Task: estimate the r²SCAN result for Ba2GePd3Sn4 (P-4m2).
Answer: density of states at the Fermi level 0.45 per eV per atom

Q: What does r²SCAN give for Ni15PdZn4 (P4/mmm)?
A: The density of states at the Fermi level is 0.82 per eV per atom.